First-principles data

As measured, TiBaO3 (Pm-3m) has a refractive index of 2.4 (cubic perovskite, single crystal). As measured, TiBaO3 (P4mm) has an electronic permittivity of 5.4 and a size of the birefringence of 0.064 (single crystal, at 600 nm). When cubic TiBaO$_3$ (space group Pm-3m, #221) is calculated with r²SCAN, the lowest zone-center optical phonon frequency (negative if imaginary) is -224.7 cm^-1, the mean clamped-ion dielectric constant is 6.043, the n$_{avg}$ (long-wavelength limit, mean over directions) is 2.458 and the n$_e$ − n$_o$ is 0.000.

We ran GGA-PBE on cubic PbBaSO$_6$ (space group F-43m, #216) (remark: doubtful) and found that its lowest zone-center optical phonon frequency (negative if imaginary) is 26.34 cm^-1.

We ran SevenNet-l3i5 (machine-learned potential) on Cs2PbSnI6 (space group P4/m) and found that its lowest zone-center optical phonon frequency (negative if imaginary) is -52.35 cm^-1.

When monoclinic Ge$_3$SiO$_8$ (space group C2/m, #12) is calculated with GGA-PBEsol, the lowest zone-center optical phonon frequency (negative if imaginary) is 167.8 cm^-1, the mean clamped-ion dielectric constant is 4.124 and the n$_{avg}$ (long-wavelength limit, mean over directions) is 2.031.

We ran SevenNet-0 (machine-learned potential) on orthorhombic Hg$_4$S$_2$SeTe (space group Pmmm, #47) and found that its lowest zone-center optical phonon frequency (negative if imaginary) is -162.8 cm^-1.

When monoclinic GeSi$_2$ (space group C2/m, #12) (+3% isotropic strain within the (001) plane) is calculated with GGA-PBEsol, the lowest zone-center optical phonon frequency (negative if imaginary) is 101.3 cm^-1.

We ran GGA-PBE on tetragonal Cd$_2$SiO$_4$ (space group I4/mmm, #139) (fixed Ca$_2$SiO$_4$ cell) and found that its lowest zone-center optical phonon frequency (negative if imaginary) is 91.08 cm^-1 and its mean clamped-ion dielectric constant is 4.997.

When hexagonal AlBNAs (space group P-6m2, #187) is calculated with PET-MAD-S 1.6+D3(BJ) (machine-learned potential), the lowest zone-center optical phonon frequency (negative if imaginary) is 35.48 cm^-1.